CsCl-type AgYb, (100) facet, Ag termination above Yb by r²SCAN → WF 4.04 eV
Hf2MgO5 (Cmcm), Vac_Hf, in the growth that favours it most by r²SCAN with HSE06 band edges → ΔHf (EF = E_VBM + Eg/2) 3.48 eV